DFT results

compound & case & theory & remark & D_0 [eV] \\
\hline
unimolecular decomposition of CH2(SiCl3)2(g) to SiCl3CHSiCl3(g) and H(g) & parent molecule: bis(trichlorosilyl)methane & CCSD(T)//ωB97X-D3(BJ) & not checked against measurements & 4.27 \\
unimolecular decomposition of TaCl5(PH3)(g) to TaCl4(PH3)(g) and Cl(g) & - & ωB97M-V//ωB97X-D3(BJ) & not checked against measurements & 3.54 \\
gas-phase dissociation MoCl4(OMe) → MoCl3(OMe) + Cl & - & PBE0-D3(BJ)//ωB97X-D3(BJ) & not checked against measurements & 2.38 \\
reaction Mg(OH)2(g) → Mg(OH)(g) + OH(g) & - & B2GP-PLYP-D3(BJ)//ωB97X-D3(BJ) & not checked against measurements & 4.62 \\
the gas-phase dissociation Fe(CO)3(N2) → Fe(CO)3 + N2 & - & PBE0-D3(BJ)//ωB97X-D3(BJ) & not checked against measurements & 0.67 \\
gas-phase dissociation BCl3(thf) → BCl2(thf) + Cl & thf: tetrahydrofuran & r2SCAN-D4//ωB97X-D3(BJ) & not checked against measurements & 4.81 \\
the gas-phase dissociation WOF4(NHMe2) → WOF4 + HNMe2 & - & B2GP-PLYP-D3(BJ)//ωB97X-D3(BJ) & not checked against measurements & 1.32 \\
the gas-phase dissociation Y(SiH3)Cl2 → YCl2 + SiH3 & - & r2SCAN-D4//ωB97X-D3(BJ) & not checked against measurements & 2.30 \\